Crystal	System	Functional	Remark	q for E_VBM ≤ E_F ≤ E_CBM in a-HfO2 [e]
Hf on Al's site near the interface of amorphous HfO2 on amorphous Al2O3	5.1 Å into the amorphous Al2O3 from interface 1, at a site bonded to 5 O	r²SCAN	one site in one model; shallow levels aren't counted	1